Computed values

Ba2WO3F4 (Cc); r2SCAN; electrons per atom (filled shells, F 2p) 5.8; band centre from the valence band top (filled shells, F 2p) -1.56 eV
Ca<sub>8</sub>SnBi<sub>5</sub> (I-4, #82); r²SCAN+rVV10; electrons per atom (filled shells, Bi 6p) 4.8; band centre from the Fermi level (filled shells, Bi 6p) -1.52 eV
Mn<sub>2</sub>PdPt<sub>9</sub> (P4/mmm, #123); r2SCAN; electrons per atom (filled shells, Mn 3d) 5.5; band centre from the Fermi level (filled shells, Mn 3d) -2.96 eV; electrons per atom (filled shells, Pd 4d) 9.3; band centre from the Fermi level (filled shells, Pd 4d) -2.75 eV; electrons per atom (filled shells, Pt 5d) 9.0; band centre from the Fermi level (filled shells, Pt 5d) -3.44 eV
Sc<sub>5</sub>Zn<sub>24</sub> (I-43m, #217); r2SCAN; electrons per atom (filled shells, Sc 3d) 2.4; band centre from the Fermi level (filled shells, Sc 3d) -1.83 eV; electrons per atom (filled shells, Zn 3d) 10; band centre from the Fermi level (filled shells, Zn 3d) -7.59 eV
Sr<sub>3</sub>In<sub>4</sub>Al<sub>2</sub> (C2/m, #12); r2SCAN; electrons per atom (filled shells, In 5s) 1.2; band centre from the Fermi level (filled shells, In 5s) -5.90 eV; electrons per atom (filled shells, In 5p) 2.6; band centre from the Fermi level (filled shells, In 5p) -2.18 eV; electrons per atom (filled shells, Al 3p) 2.4; band centre from the Fermi level (filled shells, Al 3p) -2.55 eV
Sc<sub>2</sub>MgRh<sub>4</sub>In (P4/mmm, #123); r2SCAN; electrons per atom (filled shells, In 5p) 2.2; band centre from the Fermi level (filled shells, In 5p) -3.20 eV
Ba<sub>2</sub>Au<sub>4</sub>Zn<sub>3</sub>Al (P-4m2, #115); r2SCAN; electrons per atom (filled shells, Al 3p) 2.8; band centre from the Fermi level (filled shells, Al 3p) -2.68 eV
Au8Al2Ge (C2/m); r2SCAN; electrons per atom (filled shells, Ge 4p) 2.9; band centre from the Fermi level (filled shells, Ge 4p) -4.05 eV
Sr<sub>3</sub>Ag<sub>2</sub>Sb<sub>4</sub> (C2/m, #12); r²SCAN+rVV10; electrons per atom (filled shells, Ag 4d) 9.9; band centre from the Fermi level (filled shells, Ag 4d) -5.11 eV; electrons per atom (filled shells, Sb 5s) 1.8; band centre from the Fermi level (filled shells, Sb 5s) -9.42 eV; electrons per atom (filled shells, Sb 5p) 4.2; band centre from the Fermi level (filled shells, Sb 5p) -2.61 eV
Ta<sub>2</sub>RhB<sub>2</sub> (P4/mbm, #127); r2SCAN; electrons per atom (filled shells, Ta 5d) 3.8; band centre from the Fermi level (filled shells, Ta 5d) -3.67 eV; electrons per atom (filled shells, Rh 4d) 8.0; band centre from the Fermi level (filled shells, Rh 4d) -4.00 eV; electrons per atom (filled shells, B 2p) 2.6; band centre from the Fermi level (filled shells, B 2p) -4.56 eV
AgCu<sub>3</sub>In<sub>4</sub>Te<sub>8</sub> (P1, #1); r²SCAN+rVV10; electrons per atom (filled shells, In 5p) 1.7; electrons per atom (filled shells, Te 5s) 1.7; band centre from the valence band top (filled shells, Te 5s) -11.61 eV; electrons per atom (filled shells, Te 5p) 4.5; band centre from the valence band top (filled shells, Te 5p) -3.13 eV
TaNi<sub>6</sub>Ga (P-6m2, #187); r2SCAN; electrons per atom (filled shells, Ga 4p) 2.7; band centre from the Fermi level (filled shells, Ga 4p) -4.34 eV